Calculated properties

Tl2MgSnO6 (R3) by DFT-r2SCAN => hole mass (in the ab plane) 2.7 m_e, hole mass (along c) 5.0 m_e
CaPd4CuGa2 (R-3m) by DFT-r2SCAN => plasma frequency 5.69 eV, rms Fermi velocity 6.91 ×10⁵ m/s, resistivity times mean free path 11.2 ×10⁻¹⁶ Ω m², lowest plasma frequency 4.47 eV, highest plasma frequency 6.21 eV, resistivity times mean free path along best axis 9.52 ×10⁻¹⁶ Ω m²
La4Pt3Ga16 (P4/mmm) by DFT-r2SCAN => states at the Fermi level 0.27 per eV per atom
SrYAg (I4mm) by DFT-r2SCAN => calculated band gap 0.00 eV
double perovskite La2ZnIrO6 by DFT-r2SCAN => net moment 0.10 μB/atom
LaCe2CuN4 (Cmcm) by DFT-r2SCAN => mean Bader charge (La) 1.87 e, mean Bader charge (Ce) 1.97 e, mean Bader charge (Cu) 0.50 e, mean Bader charge (N) -1.58 e
TlTiSnCl6 (C2/c) by r2SCAN+U+rVV10 shifted to the HSE06 gap => calculated onset above band gap 0.16 eV, onset of direct absorption at 10 per μm 3.50 eV, direct absorption at 589 nm 0.00 per μm, efficiency of an ideal solar cell 0.5 μm thick by direct absorption 6.6 %
Li3Fe(CO3)(PO4) (P2_1/m) by r2SCAN+U => volume 10.2 Å³/atom